the W$_2$Mo$_3$Si$_3$ (211) surface (Ibam) was studied in DFT (r2SCAN), where its surface formation energy equals 2.5 J/m². the ScNi$_4$Sn (111) surface (F$\bar{4}$3m) (no spin) was studied in DFT (r2SCAN), where its surface formation energy equals 1.6 J/m².